DFT results

Task: estimate the DD-RSH-CAM result for Ca on Ba's site in rhombohedral BaTiO3 (R3m) (remark: a further charge may be stable).
Answer: upper limit of the stable charge-state range 3 e and lowest value of q among the stable charge states 0.00 e

Task: estimate the DD-RSH-CAM result for Se on the Sb site in tetragonal Al₂SbAs (P4̄m2, #115) (ordered phase of the alloy) (remark: this method missed its lab check).
Answer: upper limit of the stable charge-state range 1 e and lowest value of q among the stable charge states 0.00 e

Task: estimate the DD-RSH-CAM result for As on the Mg site in cubic MgZn₇Se₈ (F4̄3m, #216) (ordered phase of the alloy) (remark: a charge may not be stable).
Answer: upper limit of the stable charge-state range 3 e

Q: What does HSE06 give for Cl on the Te site in cubic Mg₃CdTe₄ (P4̄3m, #215) (ordered phase of the alloy) (remark: this method missed its lab check)?
A: The upper limit of the stable charge-state range is 1 e and the lowest value of q among the stable charge states is -1 e.

Q: What does r2SCAN+rVV10 with HSE06 band edges give for Br on Se's site in Ge4SeS3 (P-1) (an ordered alloy) (remark: a further charge may be stable; this method missed its lab check)?
A: The upper limit of the stable charge-state range is 1 e and the lowest value of q among the stable charge states is 0.00 e.

Task: estimate the HSE06 result for vanadium on the Al site in cubic Al₄Sb₃As (P4̄3m, #215) (ordered phase of the alloy) (remark: this method missed its lab check).
Answer: upper limit of the stable charge-state range 0.00 e and lowest value of q among the stable charge states -1 e

Q: What does r2SCAN+rVV10 with HSE06 band edges give for Zr on Ga's site in GaAlSb2 (P-4m2) (an ordered alloy) (remark: this method missed its lab check)?
A: The upper limit of the stable charge-state range is 1 e and the lowest value of q among the stable charge states is 0.00 e.

Task: estimate the r2SCAN+rVV10 with HSE06 band edges result for Sn on Bi's site in BiSbTe3 (P2/m) (an ordered alloy) (remark: this method missed its lab check).
Answer: upper limit of the stable charge-state range 0.00 e and lowest value of q among the stable charge states -1 e

Task: estimate the r2SCAN with HSE06 band edges result for Co at an interstitial site in cubic Zn₄SeS₃ (P4̄3m, #215) (ordered phase of the alloy) (remark: a lower state may be missing).
Answer: upper limit of the stable charge-state range 2 e and lowest value of q among the stable charge states 0.00 e

Q: What does HSE06 give for O at an interstitial site in cubic Ga₃AlP₄ (P4̄3m, #215) (ordered phase of the alloy) (remark: a charge may not be stable; a lower state may be missing; this method missed its lab check)?
A: The upper limit of the stable charge-state range is 0.00 e and the lowest value of q among the stable charge states is -2 e.

Q: What does HSE06 give for Pb on the Al site in cubic Ga₇AlAs₈ (F4̄3m, #216) (ordered phase of the alloy) (remark: this method missed its lab check)?
A: The upper limit of the stable charge-state range is 1 e and the lowest value of q among the stable charge states is 0.00 e.

Q: What does r2SCAN with HSE06 band edges give for interstitial Ru in Si2CN4 (Aea2) (remark: a lower state may be missing; a charge may not be stable; the carriers may be the host's own)?
A: The upper limit of the stable charge-state range is 3 e.

Q: What does HSE06 give for Cl on the O site in orthorhombic MgZnO₂ (Pmc2₁, #26) (ordered alloy, 2a site coordinated by 2 Mg and 2 Zn at an average distance of 1.98 Å) (remark: a further charge may be stable; this method missed its lab check)?
A: The upper limit of the stable charge-state range is 1 e and the lowest value of q among the stable charge states is 0.00 e.

Q: What does HSE06 give for Te on the As site in luzonite Ga₃AlAs₄ (P4̄3m, #215) (ordered phase of the alloy) (remark: this method missed its lab check)?
A: The upper limit of the stable charge-state range is 1 e and the lowest value of q among the stable charge states is 0.00 e.

Task: estimate the r2SCAN+rVV10 with HSE06 band edges result for Si on the Se site in triclinic Ge₄Se₃S (P1̄, #2) (atomically ordered alloy, substitution at the 2i Wyckoff site, 3 neighbouring Ge atoms, average site–Ge distance 2.57 Å) (remark: a further charge may be stable; a charge may not be stable).
Answer: upper limit of the stable charge-state range 4 e

Task: estimate the DD-RSH-CAM result for Ni on the Al site in CuAu-ordered GaAlAs₂ (ordered phase of the alloy) (remark: this method missed its lab check).
Answer: upper limit of the stable charge-state range 0.00 e and lowest value of q among the stable charge states -1 e